Calculated properties

Formula  Symmetry  Theory  Result
Ca2AuP  R-3m  r2SCAN+rVV10  nearest neighbours (Ca–P) 2.84 Å; nearest neighbours (Ca–Au) 3.12 Å
ScAg3In  Cmcm, orthorhombic  DFT (r2SCAN)  states at the Fermi level 0.27 per eV per atom